Simulation summary

an isolated Cu adatom on Mo(110) with 25% Zr in the top layer was studied in r2SCAN+rVV10 (remark: this method missed its lab check on metal adatoms; the added element's arrangement is assumed), where its adatom adsorption energy E_ads (gas-phase atom as zero, negative if bound) equals -3.908 eV.
a single Mo adatom on Cu(100) under 3% of biaxial compression was studied in r2SCAN+rVV10 (remark: this method missed its lab check on metal adatoms), where its adatom adsorption energy E_ads (gas-phase atom as zero, negative if bound) equals -2.673 eV.
a single Mo adatom on one layer of pseudomorphic Co on Ru(0001) was studied in r2SCAN+rVV10 (remark: this method missed its lab check on metal adatoms; the adatom is metastable, as it's lower once it enters or rearranges the surface; it's partly embedded in the top layer; the program warned about an electronic state; the added element's arrangement is assumed), where its adatom adsorption energy E_ads (gas-phase atom as zero, negative if bound) equals -4.352 eV.
Within RPBE, a single Rh adatom on W(110), with half a layer of O in threefold hollows (2×1) (remark: the same calculation in r2SCAN+rVV10 missed its lab check on metal adatoms; the adatom is metastable, as it's lower once it enters or rearranges the surface) is found to have an adatom adsorption energy E_ads (gas-phase atom as zero, negative if bound) of -4.475 eV.
Within RPBE, a single Au atom adsorbed on Co(0001) (remark: the same calculation in r2SCAN+rVV10 missed its lab check on metal adatoms) is found to have an adatom adsorption energy E_ads (gas-phase atom as zero, negative if bound) of -2.589 eV.
Within r2SCAN+rVV10, one Co adatom on H/Si(100)-(2×1) with H–Si–Si–H dimers (remark: this method missed its lab check on metal adatoms; it lies within the top layers, so is no ordinary adatom) is found to have an adatom adsorption energy E_ads (gas-phase atom as zero, negative if bound) of -3.490 eV.